DFT results

CsGd$_2$Ru$_6$Si$_4$As$_2$ (space group I4/mmm) by DFT (r2SCAN) -> volume 19 Å3/atom
Zr$_2$CSb$_2$ (space group P$\bar{3}$m1) by DFT (r2SCAN) -> net spin moment 0.0 Bohr magnetons per atom
Al8CO4N4 (space group P63mc) by DFT (r2SCAN) -> D$_{calc}$ 3.33 g cm⁻³, cohesive energy 5.88 eV atom⁻¹, total density of states (TDOS) at E$_F$ 0.018 per eV per atom
tetratantalum hafnium pentacarbide (space group I4/m) by DFT (r2SCAN) -> D$_{calc}$ 14.10 g cm⁻³, energy relative to the most stable decomposition products 3 meV/atom, cohesive energy 8.41 eV atom⁻¹, total density of states (TDOS) at E$_F$ 0.28 per eV per atom